DFT results

ScAgTe2O8 (Cmmm) by PBEsol (remark: without LO-TO splitting) -> maximum zone-center phonon frequency (no LO-TO splitting) 674 cm⁻¹
tetragonal BaRuP (No. 129) by PBEsol (remark: without LO-TO splitting) -> maximum zone-center phonon frequency (no LO-TO splitting) 370 cm⁻¹
monoclinic NbVO5 (No. 11) by PBEsol (remark: without LO-TO splitting) -> maximum zone-center phonon frequency (no LO-TO splitting) 976 cm⁻¹
hexagonal ZrNiCuAl (No. 187) by PBEsol (remark: without LO-TO splitting) -> maximum zone-center phonon frequency (no LO-TO splitting) 342 cm⁻¹
trigonal MgLaCuP2 (No. 156) by MACE-MPA-0 (machine-learned potential) (remark: without LO-TO splitting) -> maximum zone-center phonon frequency (no LO-TO splitting) 327 cm⁻¹
tetragonal Ta2Mo3 (No. 123) by PBEsol (remark: without LO-TO splitting) -> maximum zone-center phonon frequency (no LO-TO splitting) 260 cm⁻¹
tetragonal CaIrFeGe2 (No. 119) by PBEsol (remark: without LO-TO splitting) -> maximum zone-center phonon frequency (no LO-TO splitting) 280 cm⁻¹
rhombohedral La4Zn2In (No. 166) by SevenNet-0 (machine-learned potential) (remark: without LO-TO splitting) -> maximum zone-center phonon frequency (no LO-TO splitting) 103 cm⁻¹
monoclinic Zr2CoNi (No. 11) by PBEsol (remark: without LO-TO splitting) -> maximum zone-center phonon frequency (no LO-TO splitting) 223 cm⁻¹
hexagonal Zr3MnAl3Si2 (No. 189) by SevenNet-l3i5 (machine-learned potential) (remark: without LO-TO splitting) -> maximum zone-center phonon frequency (no LO-TO splitting) 346 cm⁻¹
orthorhombic InAlBP3 (No. 44) by SevenNet-l3i5+D3(BJ) (machine-learned potential) (remark: doubtful: it relaxed to a cell whose proportions differ from the given one's by over 8%; without LO-TO splitting) -> maximum zone-center phonon frequency (no LO-TO splitting) 687 cm⁻¹
tetragonal Cs2SnCl2At2 (No. 139) by PBEsol (remark: without LO-TO splitting) -> maximum zone-center phonon frequency (no LO-TO splitting) 109 cm⁻¹